Simulation summary

Calculations on Ni₂Co₄Pd in #160 with DFT (PBEsol) yield a density ρ of 9.801 g/cm^3, a nearest-neighbor distance averaged over all atoms of 2.443 angstrom, an a of 2.515 angstrom, a lattice constant c of 42.63 angstrom and a ⟨dNN⟩ (Ni site, 12-fold coordination) of 2.484 angstrom. With HSE06 hybrid DFT, we obtain for ZnTe in #160 a density ρ of 5.520 g/cm^3, a nearest-neighbor distance averaged over all atoms of 2.660 angstrom, an a of 4.340 angstrom, a lattice constant c of 32.04 angstrom and a ⟨dNN⟩ (Te site, 4-fold coordination) of 2.662 angstrom. Measurements on ZnTe (F-43m) find a density of 5.51 g/cm³ (300 K). With DFT (PBEsol), we obtain for FeCo₄Pt₆Cu in #25 a density ρ of 16.12 g/cm^3, a nearest-neighbor distance averaged over all atoms of 2.617 angstrom, an a of 2.676 angstrom, a b-axis length of 5.364 angstrom, a lattice constant c of 10.95 angstrom and a ⟨dNN⟩ (Cu site, 12-fold coordination) of 2.657 angstrom. With DFT (PBEsol), we obtain for LuRu₂BP in #63 a density ρ of 9.699 g/cm^3, a nearest-neighbor distance averaged over all atoms of 2.148 angstrom, an a of 3.748 angstrom, a b-axis length of 10.99 angstrom, a lattice constant c of 6.961 angstrom and a ⟨dNN⟩ (Lu site, 4-fold coordination) of 2.607 angstrom.